Within GGA-PBEsol, F_O (site 4 of 5) in triclinic Li2 Mo2 O10 U1 (P-1, #2) (10% F) is found to have a net spin magnetic moment per cell of 1 Bohr magnetons and a max. atomic spin moment ms of 0.305 Bohr magnetons.

Within r²SCAN+D3(BJ), As substituting for Se (site 3 of 10) in a sheet of Hf2Sn2PtSe10 (5% As) (remark: doubtful) is found to have a net spin magnetic moment per cell of 1 Bohr magnetons.

Within LDA, neutral Vac_Si (site 1 of 3) in rhombohedral C6 Si5 Ti1 (R3, #146) (48-atom cell) is found to have a net spin magnetic moment per cell of 2 Bohr magnetons and a max. atomic spin moment ms of 0.606 Bohr magnetons.

Within TM, Ti substituting for Ge in alpha-GeTe (R3m) (1 in 16) is found to have a net spin magnetic moment per cell of 2.002 Bohr magnetons and a max. atomic spin moment ms of 1.381 Bohr magnetons.

Neutral Cu_i in rhombohedral Cr2 Ge1 Mn1 S6 (R3, #146) (30-atom cell) was studied in r²SCAN+rVV10, where its net spin magnetic moment per cell equals 32 Bohr magnetons and its max. atomic spin moment ms equals 4.301 Bohr magnetons.

Bi substituting for Ge in SrSnGeO5 (C2/c) (1 in 4) was studied in r²SCAN+rVV10, where its net spin magnetic moment per cell equals 1 Bohr magnetons and its max. atomic spin moment ms equals 0.216 Bohr magnetons.

Within rSCAN, a vanadium dopant on an Ag site in chalcopyrite AgAlSe2 (25% V) is found to have a net spin magnetic moment per cell of 3.958 Bohr magnetons and a max. atomic spin moment ms of 2.989 Bohr magnetons.

Ni substituting for Zn in ZnO (I4cm) (1 in 16) was studied in WC, where its net spin magnetic moment per cell equals 2 Bohr magnetons and its max. atomic spin moment ms equals 1.564 Bohr magnetons.

Within mTASK, As_Si in orthorhombic Al2 O5 Si1 (Pnnm, #58) (1 in 4) is found to have a net spin magnetic moment per cell of 0.996 Bohr magnetons and a max. atomic spin moment ms of 0.249 Bohr magnetons.

A neutral Gd vacancy (site 4 of 4) in Sr3Gd4O9 (R3) (32-atom cell) was studied in GGA-PBEsol, where its net spin magnetic moment per cell equals 46 Bohr magnetons and its max. atomic spin moment ms equals 6.837 Bohr magnetons.

Neutral Sn_Te in orthorhombic Se1 Sn1 Sr1 Te1 (Pmm2, #25) (32-atom cell) was studied in HSE (remark: doubtful), where its net spin magnetic moment per cell equals 2 Bohr magnetons.

Within GGA-PBEsol, Fe_Cu (site 2 of 2) in triclinic Ba1 Cu1 Sr1 (P1, #1) (1 in 12) (remark: doubtful: the moment doesn't fit the electron count, so bands are partly filled on this k-mesh) is found to have a net spin magnetic moment per cell of 1.167 Bohr magnetons and a max. atomic spin moment ms of 2.237 Bohr magnetons.